Within DFT-PBEsol, cubic perovskite CaCsF<sub>3</sub> (-2% biaxial strain in the (001) plane) is found to have an energy relative to the unstrained cell of 6.159 meV/atom and a mean in-plane stress, positive in tension of -2.759 GPa. Pb<sub>4</sub>SSe<sub>2</sub>Te (R3m) (+0.5% biaxial strain in the (0001) plane) was studied in GFN1-xTB (tight binding), where its energy relative to the unstrained cell equals 0.313 meV/atom and its mean in-plane stress, positive in tension equals 0.373 GPa. Ge<sub>2</sub>O<sub>8</sub>SiSn (Immm) (+4.5% uniaxial strain along [001]) was studied in rigid-ion Morse (force field), where its energy relative to the unstrained cell equals 20.29 meV/atom and its uniaxial stress, positive in tension equals 14.01 GPa. Within CHGNet 0.3.0+D3(BJ) (machine-learned potential), KLaSn2O6 (P4/mmm) (-2% uniaxial strain along [001]) is found to have an energy relative to the unstrained cell of 4.096 meV/atom and a uniaxial stress, positive in tension of -4.946 GPa. Cs2YAsSe (P-6m2) (-1% biaxial strain in the (0001) plane) was studied in DFT (LDA), where its energy relative to the unstrained cell equals 2.252 meV/atom and its mean in-plane stress, positive in tension equals -0.868 GPa. Within PET-MAD-S 1.6 (machine-learned potential), TaWMoP3 (P3m1) (+3% uniaxial strain along [0001]) is found to have an energy relative to the unstrained cell of 13.95 meV/atom and a uniaxial stress, positive in tension of 10.32 GPa. monoclinic ZrO2 (P21/c) (+2% biaxial strain in the (001) plane) was studied in rigid-ion Morse (force field), where its energy relative to the unstrained cell equals 15.46 meV/atom and its mean in-plane stress, positive in tension equals 10.32 GPa. MoO<sub>6</sub>W (Pmm2) (-4.5% biaxial strain in the (001) plane) was studied in SevenNet-0 (machine-learned potential), where its energy relative to the unstrained cell equals 64.80 meV/atom and its mean in-plane stress, positive in tension equals -11.18 GPa.